Nb4Mn3Ru [Pmmm, No. 47] / r2SCAN / resistivity times mean free path along worst axis: 17.9 ×10⁻¹⁶ Ω m²